Calculated properties

[HSE06 on r²SCAN+rVV10 geometries] Al-doped, O-deficient tetragonal HfO2 (P42/nmc) with Al on 6.25% of cation sites and compensating vacancies on 1.56% of O sites, in-plane cell vectors of the polar phase's (001) plane scaled by -1% biaxial strain, own orientation of lowest energy, one special quasi-random Hf30Al2O63 cell (remark: not checked against measurements; the tetragonal cell is distorted, and is tetragonal only on average): highest filled level relative to the polar Pca21 film's (aligned at the anions) = -0.10 eV, lowest empty level relative to the polar Pca21 film's (aligned at the anions) = 0.33 eV
[HSE06 on r²SCAN+rVV10 geometries] tetragonal (P42/nmc) Hf0.5Zr0.5O2, clamped to the polar phase's (111) plane at -2% biaxial strain, in its own lowest orientation, one quasi-random Hf16Zr16O64 cell (remark: not checked against measurements; the tetragonal cell is distorted, and is tetragonal only on average): highest filled level relative to the polar Pca21 film's (aligned at the anions) = -0.12 eV, lowest empty level relative to the polar Pca21 film's (aligned at the anions) = -0.35 eV
[HSE06 on r²SCAN+rVV10 geometries] orthorhombic antipolar Hf0.5Zr0.5O2 (space group No. 61, Pbca) containing calcium on 3.12% of its cation sites and charge-balancing oxygen vacancies on 1.56% of its O sites, in-plane cell vectors of the polar phase's (001) plane scaled by +1% biaxial strain, own orientation of lowest energy, one special quasi-random Zr16Hf15CaO63 cell (remark: not checked against measurements): highest filled level relative to the polar Pca21 film's (aligned at the anions) = -0.12 eV, lowest empty level relative to the polar Pca21 film's (aligned at the anions) = 0.28 eV
[HSE06 on r²SCAN+rVV10 geometries] polar orthorhombic (Pca21) HfO2 with Si on 6.25% of the cation sites, in-plane cell vectors of the polar phase's (001) plane scaled by 0% biaxial strain, own orientation of lowest energy, one special quasi-random Hf30Si2O64 cell (remark: not checked against measurements): highest filled level relative to the polar Pca21 film's (aligned at the anions) = 0.00 eV, lowest empty level relative to the polar Pca21 film's (aligned at the anions) = 0.00 eV
[HSE06 on r²SCAN+rVV10 geometries] Ba-doped, O-deficient tetragonal HfO2 (P42/nmc) with Ba on 3.12% of cation sites and compensating vacancies on 1.56% of O sites, in-plane cell vectors of the polar phase's (001) plane scaled by +1% biaxial strain, own orientation of lowest energy, one special quasi-random Hf31BaO63 cell (remark: not checked against measurements; the tetragonal cell is distorted, and is tetragonal only on average): highest filled level relative to the polar Pca21 film's (aligned at the anions) = -0.11 eV, lowest empty level relative to the polar Pca21 film's (aligned at the anions) = 0.34 eV
[HSE06 on r²SCAN+rVV10 geometries] m-ZrO2 (P21/c), epitaxially strained to the (001) plane of the polar phase at +2% biaxial strain, in its own lowest-energy orientation (remark: not checked against measurements): highest filled level relative to the polar Pca21 film's (aligned at the anions) = 0.05 eV, lowest empty level relative to the polar Pca21 film's (aligned at the anions) = -0.20 eV
[HSE06 on r²SCAN+rVV10 geometries] ZrO2:Sc (Pca2₁, 6.25% cation-site substitution, 1.56% of O sites vacant for charge balance), in-plane cell vectors of the polar phase's (001) plane scaled by +1% biaxial strain, own orientation of lowest energy, one special quasi-random Zr30Sc2O63 cell (remark: not checked against measurements): highest filled level relative to the polar Pca21 film's (aligned at the anions) = -0.01 eV, lowest empty level relative to the polar Pca21 film's (aligned at the anions) = 0.02 eV
[HSE06 on r²SCAN+rVV10 geometries] tetragonal (P42/nmc) HfO2, clamped to the polar phase's (101) plane at +2% biaxial strain, in its own lowest orientation (remark: not checked against measurements; the tetragonal cell is distorted, and is tetragonal only on average): highest filled level relative to the polar Pca21 film's (aligned at the anions) = -0.22 eV, lowest empty level relative to the polar Pca21 film's (aligned at the anions) = 0.07 eV
[HSE06 on r²SCAN+rVV10 geometries] tetragonal (P42/nmc) ZrO2 with Ca on 3.12% of the cation sites and compensating vacancies on 1.56% of the O sites, clamped to the polar phase's (001) plane at -3% biaxial strain, in its own lowest orientation, one quasi-random Zr31CaO63 cell (remark: not checked against measurements): highest filled level relative to the polar Pca21 film's (aligned at the anions) = 0.01 eV, lowest empty level relative to the polar Pca21 film's (aligned at the anions) = 0.34 eV
[HSE06 on r²SCAN+rVV10 geometries] Mg-substituted m-phase Hf0.5Zr0.5O2 (P21/c) with a Mg cation fraction of 3.12% and a compensating O-vacancy fraction of 1.56%, in-plane cell vectors of the polar phase's (111) plane scaled by 0% biaxial strain, own orientation of lowest energy, one special quasi-random Zr16Hf15MgO63 cell (remark: not checked against measurements; the monoclinic phase is strongly distorted): highest filled level relative to the polar Pca21 film's (aligned at the anions) = -0.11 eV, lowest empty level relative to the polar Pca21 film's (aligned at the anions) = 0.13 eV
[HSE06 on r²SCAN+rVV10 geometries] Hf0.5Zr0.5O2:Si (6.25 cat%) in the monoclinic P21/c phase, in-plane cell vectors of the polar phase's (111) plane scaled by -2% biaxial strain, own orientation of lowest energy, one special quasi-random Hf15Zr15Si2O64 cell (remark: not checked against measurements; the monoclinic phase is strongly distorted): highest filled level relative to the polar Pca21 film's (aligned at the anions) = -0.05 eV, lowest empty level relative to the polar Pca21 film's (aligned at the anions) = -0.03 eV
[HSE06 on r²SCAN+rVV10 geometries] monoclinic (P21/c) Hf0.5Zr0.5O2 with Y on 6.25% of the cation sites and compensating vacancies on 1.56% of the O sites, clamped to the polar phase's (001) plane at 0% biaxial strain, in its own lowest orientation, one quasi-random Hf15Zr15Y2O63 cell (remark: not checked against measurements): highest filled level relative to the polar Pca21 film's (aligned at the anions) = -0.06 eV, lowest empty level relative to the polar Pca21 film's (aligned at the anions) = 0.34 eV
[HSE06 on r²SCAN+rVV10 geometries] Ga-substituted m-phase Hf0.5Zr0.5O2 (P21/c) with a Ga cation fraction of 6.25% and a compensating O-vacancy fraction of 1.56%, in-plane cell vectors of the polar phase's (001) plane scaled by +2% biaxial strain, own orientation of lowest energy, one special quasi-random Hf15Zr15Ga2O63 cell (remark: not checked against measurements): highest filled level relative to the polar Pca21 film's (aligned at the anions) = 0.07 eV, lowest empty level relative to the polar Pca21 film's (aligned at the anions) = 0.42 eV
[HSE06 on r²SCAN+rVV10 geometries] antipolar orthorhombic (Pbca) Hf0.5Zr0.5O2 with Al on 6.25% of the cation sites and compensating vacancies on 1.56% of the O sites, clamped to the polar phase's (111) plane at -2% biaxial strain, in its own lowest orientation, one quasi-random Hf15Zr15Al2O63 cell (remark: not checked against measurements; the polar phase is strongly distorted): highest filled level relative to the polar Pca21 film's (aligned at the anions) = 0.14 eV, lowest empty level relative to the polar Pca21 film's (aligned at the anions) = -0.08 eV
[HSE06 on r²SCAN+rVV10 geometries] non-polar orthorhombic (Pbcn) HfO2 with Ti on 6.25% of the cation sites, clamped to the polar phase's (111) plane at +2% biaxial strain, in its own lowest orientation, one quasi-random Hf30Ti2O64 cell (remark: not checked against measurements): highest filled level relative to the polar Pca21 film's (aligned at the anions) = -0.24 eV, lowest empty level relative to the polar Pca21 film's (aligned at the anions) = 0.29 eV